Simulation summary

| compound | symmetry | case | theory | remark | result |
|---|---|---|---|---|---|
| gas-phase reaction [CuCl]2 → 2 CuCl | - | - | a collision-limit estimate on CCSD(T)//PBE0-D3(BJ) | not checked against measurements | upper bound on log10(k∞/s⁻¹) at 200 °C -7.9; upper bound on log10(k∞/s⁻¹) at 300 °C -3.6; upper bound on log10(k∞/s⁻¹) at 400 °C -0.6 |
| gaseous Fe(iPr-fmd)3 | - | iPr-fmd: N,N'-diisopropylformamidinato | r2SCAN-D4//PBE0-D3(BJ) | a ground state's spin is unsure | energy of the doublet relative to the sextet 16.4 kJ/mol; energy of the quartet relative to the sextet 54.4 kJ/mol |
| reaction Rh(PF3)* → Rh* + PF3* on Si-terminated MnP-type RhSi(011) (axes b < a < c) | - | - | optB88-vdW//rev-vdW-DF2 | this method puts whole depositions too far uphill | reaction energy with each species adsorbed separately 0.68 eV |
| Si(100)-(2×1) with H-Si-Si-H surface dimers (one H per dimer atom) | - | reaction HfCpCl3 → Hf(C5H5)Cl2* + Cl* (opening one of the surface's Si-Si bonds; HfCpCl3 = trichloro(cyclopentadienyl)hafnium), slab cell with a surface area of 1.18 nm² | optB88-vdW//r2SCAN+rVV10 | r2SCAN+rVV10 missed its lab check on barriers | E_a from the adsorbed state 1.67 eV; transition-state energy relative to the separated reactants 1.04 eV |
| gas-phase reaction Hf(SiH3)(NMe2)3 → Hf(NMe2)3 + SiH3 | - | - | r2SCAN-D4//PBE0-D3(BJ) | not checked against measurements | DH_298 (bond dissociation enthalpy) 281.4 kJ/mol |
| RuAl | Pm-3m, #221 | C trapped at a vacancy of Al, carbon with 4 Ru and 1 Al in its coordination shell | r2SCAN | not checked against measurements; the lone vacancy reconstructs, with one Ru atom moved from its own site to a site of Al | ZPE-uncorrected E_bind(C_i–vacancy) with attraction taken as positive 1.09 eV; ZPE-corrected binding energy of interstitial carbon to the vacancy (positive for attraction) 1.12 eV |
| the gas-phase dissociative electron attachment e⁻ + ZnMe(dmp) → ZnMe⁻ + dmp | - | dmp: 3-dimethylaminopropyl | B2GP-PLYP-D3(BJ)//ωB97X-D3(BJ) | not checked against measurements | thermochemical threshold at 0 K 2.55 eV |
| anatase TiO2 | - | Mn-on-Ti substitution (MnTi) | r2SCAN with HSE06 band edges | a further charge may be stable; this method missed its lab check | q_max (stable charge states) 3 e; minimum stable charge state -1 e |
| one W atom on free-standing monolayer 1T-SnS2 with one S vacancy in the upper face | - | - | rev-vdW-DF2 on r2SCAN+rVV10 geometries | not checked against measurements; may not be converged | barrier to cross the sheet from its most stable binding site 3.39 eV |
| F⁻ attack on a Si(OH)2F-OSi(OH)3 cluster representing SiO2 with Si–O bond rupture in aqueous medium | - | 3 additional explicit H₂O, etchant at 1 mol L⁻¹, associative reaction path | r2SCAN-D4/SMD//B3LYP-D4 | this method missed its lab check; the change with temperature is unreliable | log10(k_Eyring/s⁻¹) per bond at 80 °C with 1 mol/L etchant 3.9 |
| GaAs | - | Al-on-Ga substitution (AlGa), charge state q = 0 | HSE06 | - | onsite force constant Φ_ii of the aluminum atom along any direction 10.4 eV/Å² |
| NH* + O* -> OH* + N* step on the Ir(111) slab | - | - | rev-vdW-DF2 | - | N-H bond length in the transition state (breaking bond) 1.25 Å; d_TS(H-O), forming bond 1.32 Å; ν‡ (magnitude of the imaginary frequency, fixed slab) 1531 cm-1; net QTAIM charge on the adsorbate in the transition state -1.20 e; zero-point energy correction to the forward activation energy -0.14 eV |
| the reaction CH3C(CH2)C(CH3)CH2O* + O* → CH3C(CH2)C(CH3)CHO* + OH* on Ru(10-15) | - | - | harmonic transition-state theory on r2SCAN+rVV10//rev-vdW-DF2 | the same calculation in rev-vdW-DF2 missed its lab check on barriers | log10 of the forward rate constant in s⁻¹ at 200 °C, per site at unit coverages -4.3; log10 of the forward rate constant in s⁻¹ at 300 °C, per site at unit coverages -1.3; log10 of the forward rate constant in s⁻¹ at 400 °C, per site at unit coverages 0.8; lg(k_rev/s⁻¹) at 300 °C, site-normalised, unit coverages -5.9 |
| (La, Al) co-substituted perovskite SrTiO3 (1 La on Sr sites and 1 Al on Ti sites per 4 formula units) | - | lowest arrangement found, (001) film clamped to the lattice of SrMoO3, space group P1, pseudocubic axes a ≤ b | PBEsol on r2SCAN+rVV10 geometries | this method missed its lab check; for one orientation of the dopants | high-frequency dielectric constant along a 5.58; electronic dielectric constant ε_∞ along b 5.56; clamped-ion dielectric constant in the c direction 5.70 |
| gas-phase O⁺ formation via e⁻ + GaO → Ga + O⁺ + 2e⁻ | - | - | r2SCAN-D4//ωB97X-D3(BJ) | not checked against measurements | thermochemical threshold at 0 K 18.05 eV |
| amorphous indium gallium zinc oxide with an atomic ratio of In:Ga:Zn = 5:1:3 | - | O atom (neighbours Zn at 1.95 Å (which has 4 O), Ga at 2.06 Å (5 O), In at 2.10 Å (5 O), In at 2.34 Å (6 O)), pristine structure from quench run 4 | r2SCAN | not checked against measurements; a learned potential made the glass | initial-state chemical shift of the O 1s binding energy from its mean in the defect-free film 0.16 eV |
| gas-phase reaction MoO2Br2 + Si(NH2)4 → MoO(NHSi(NH2)3)(OH)Br2 | - | second reactant: a molecular model of an amino group; surface modeled: silicon nitride | ωB97X-V | the new group bends back onto the metal, which a surface may not allow | Hirshfeld charge of the molybdenum atom in the product 0.84 e |
| HfCp2Cl2 adsorbed on hydroxylated monoclinic ZrO2(-111), with 4.5 bridging OH per nm² | - | coverage 0.75 per nm², reacted: split into HfC10H10Cl (on O) and Cl (on Zr), 1 Hf-Cl bond opened | rev-vdW-DF2//r2SCAN+rVV10 | not checked against measurements; other products may be lower | adsorption energy with surface reaction, referenced to the gas-phase molecule (exothermic negative) -1.63 eV |
| CuAu-ordered Ga0.5Al0.5As | P-4m2, #115 | Sc-on-Al substitution (ScAl), alloy with ordered site occupancies | DD-RSH-CAM | - | nearest-neighbour Sc–As distance, charge state 0 2.60 Å; displacement of Sc from the lattice site in charge state 0 0.02 Å |
| amorphous InGaO_x (In/Ga = 2/1) | - | O atom (bonded to 1 In and 2 Ga; 3.53 Å from the defect) at interstitial H (charge -1; as a hydroxyl; nearest metals Ga at 2.4 Å, In at 2.5 Å, Ga at 2.6 Å, In at 2.6 Å and In at 2.7 Å) | r2SCAN | such values missed their lab check; a learned potential made the glass; metals trap two of the electrons, and in HSE06 such forms are almost never as stable as charge +1 | oxygen-17 quadrupolar coupling C_Q -3.59 MHz; electric-field-gradient (EFG) asymmetry η 0.51 |
| amorphous GaZnO_x (Ga/Zn = 2/1) | - | O atom (bonded to 2 Ga and 1 Zn; 2.98 Å from the defect) at an O vacancy holding two H (charge +2; as one H on metal and a hydroxyl; the missing O was bonded to 3 Ga; nearest metals Ga at 1.6 Å, Ga at 2.0 Å, Ga at 2.7 Å, Ga at 3.4 Å and Ga at 3.4 Å) | LAK on r2SCAN geometries | such values missed their lab check; a learned potential made the glass; includes a lasting rearrangement of the glass | oxygen-17 quadrupolar coupling C_Q 5.87 MHz |
| pair of neutral F and La atoms in vacuum | - | most stable electronic state found | scalar-relativistic r2SCAN | - | energy spacing of the two most stable electronic configurations identified at an interatomic distance of 0.9 Å 0.05 eV; energy spacing of the two most stable electronic configurations identified at an interatomic distance of 1.1 Å 0.01 eV; energy spacing of the two most stable electronic configurations identified at an interatomic distance of 1.2 Å 0.01 eV; energy spacing of the two most stable electronic configurations identified at an interatomic distance of 1.3 Å 0.04 eV; energy spacing of the two most stable electronic configurations identified at an interatomic distance of 1.4 Å 0.08 eV; energy spacing of the two most stable electronic configurations identified at an interatomic distance of 1.5 Å 0.10 eV |
| wurtzite GaN with Zn on 16.7% of the cation sites and Ti on 16.7% of the cation sites | - | (0001) film at -2% biaxial strain, one quasi-random Ga32Zn8Ti8N48 cell | r2SCAN | not checked against measurements | clamped static relative permittivity perpendicular to the c axis 10.98; static dielectric constant along c at fixed strain 12.63 |
| gas-phase reaction TaI5 + SiH4 → TaHI4 + SiH3I | - | - | PBE0-D3(BJ) | not checked against measurements | enthalpy change of the reaction at 298 K 25.8 kJ/mol; reaction entropy ΔS_r (298 K, 1 bar) 31 J/(mol K) |
| the gas-phase reaction SbH2(NEt2) → SbH + HNEt2 | - | - | ωB97M(2)//PBE0-D3(BJ) | not checked against measurements; the products need a change of spin | ΔH‡_298K for a single step 161.5 kJ/mol |
| amorphous In-Ga-Zn oxide (In:Ga:Zn = 3:2:1) | - | In atom (with a share of the trapped electrons; neighbours O at 2.15, 2.22, 2.26, 2.27 and 2.30 Å; nearest metal In at 2.81 Å; 2.7 Å from the defect) at interstitial H (charge -1; as a hydroxyl; nearest metals Zn at 2.3 Å, Ga at 2.5 Å, In at 2.7 Å, In at 2.7 Å and In at 2.7 Å) | r2SCAN | such values missed their lab check, which had only other elements; a learned potential made the glass; it may ionize in a larger cell; metals trap two of the electrons, and in HSE06 such forms are almost never as stable as charge +1; includes a lasting rearrangement of the glass | quadrupole coupling constant C_Q of ¹¹⁵In 165 MHz; electric-field-gradient (EFG) asymmetry η 0.46 |
| amorphous indium gallium zinc oxide with an atomic ratio of In:Ga:Zn = 5:1:6 | - | O atom (bonded to 1 In and 3 Zn; 3.79 Å from the defect) at interstitial H (charge -1; as H on metal; nearest metals Zn at 1.6 Å, Zn at 1.7 Å, In at 2.7 Å, In at 3.4 Å and Ga at 3.6 Å) | r2SCAN | such values missed their lab check; a learned potential made the glass; usually not the lowest form at this charge; includes a lasting rearrangement of the glass | oxygen-17 quadrupolar coupling C_Q -1.87 MHz; electric-field-gradient (EFG) asymmetry η 0.71 |
| amorphous WO3 with 4.1 × 10¹⁴ OH/cm² (model of W native oxide) | - | tetrakis(dimethylamido)hafnium adsorbed on a full inhibitor layer of acetic acid (bound by AcOH + OH* → C2H3O2* + H2O; 3.4 per nm²), less one molecule per cell,, slab cell with a surface area of 1.46 nm² | transition-state theory on r2SCAN+rVV10 | not checked against measurements; one patch of a glass that a learned potential made; with estimated vibrations | Arrhenius E_des for intact molecular desorption at 250 °C 1.51 eV; log10 of the desorption prefactor of the molecularly adsorbed species in s⁻¹ at 250 °C 22.4; log10 k_des (k_des in s⁻¹) for desorption of the intact molecule at 150 °C 4.5; log10 k_des (k_des in s⁻¹) for desorption of the intact molecule at 250 °C 7.9; log10 k_des (k_des in s⁻¹) for desorption of the intact molecule at 350 °C 10.2 |
| aqueous Si–N bond cleavage in Si(NH2)F2-NHSiH3 (Si3N4 cluster model) by H2O with the assistance of H3PO4 | - | 3 additional explicit H₂O, etchant at 1 mol L⁻¹, associative reaction path | LC-ωPBE-D3(BJ)/SMD//B3LYP-D4 | this method missed its lab check | relative Gibbs energy of intermediate 3 (adduct, 25 °C, separated reactants = 0) -59.5 kJ/mol; Gibbs free energy of the fourth intermediate (adduct) relative to the separated reactants at 25 °C -65.4 kJ/mol; G(TS5, Si–O cleavage) − G(separated reactants) at 25 °C 0.7 kJ/mol; ΔG(INT5, adduct) at 25 °C relative to separated reactants -34.2 kJ/mol; Gibbs energy of the sixth transition state relative to the separated reactants (Si-O forms, 25 °C) -1.6 kJ/mol; free energy of the sixth intermediate, an adduct, with respect to the isolated reactants at 25 °C -55.7 kJ/mol |
| α-quartz SiO2 | P3_221, #154 | O–Sn defect pair (O_i–Sn_Si), charge 0, atom: Sn with 5 O at 1.92 to 2.39 Å, part of the defect | r2SCAN | - | ground-state q_Bader(Sn) 2.52 e |
| amorphous indium gallium zinc oxide with an atomic ratio of In:Ga:Zn = 2:2:1 | - | O atom (bonded to 2 In and 1 Ga at 1.82 to 2.11 Å), pristine structure from quench run 3 | HSE06 on r2SCAN geometries | such values missed their lab check; a learned potential made the glass | oxygen-17 quadrupolar coupling C_Q 5.37 MHz |
| the gas-phase dissociative electron attachment e⁻ + HCO → CH + O⁻ | - | - | PBE0-D3(BJ)//ωB97X-D3(BJ) | not checked against measurements | thermochemical threshold at 0 K 7.01 eV |